Simulation summary

Within GGA-PBE, LaAg3Si2 [P6/mmm] is found to have a lowest optical phonon at the zone centre (negative if imaginary) of 56.35 cm⁻¹.

Ga4As3Sb [Pmm2] was studied in GFN1-xTB (tight binding), where its lowest optical phonon at the zone centre (negative if imaginary) equals 37.93 cm⁻¹.

MoSi2-type Au2Al (-3% axial strain in the [001] direction) was studied in PBE+D3(BJ), where its lowest optical phonon at the zone centre (negative if imaginary) equals 100.1 cm⁻¹.

Within PET-OMat-S (machine-learned potential), CdHgSTe [P3m1] (-2% (0001) biaxial strain) is found to have a lowest optical phonon at the zone centre (negative if imaginary) of 19.09 cm⁻¹.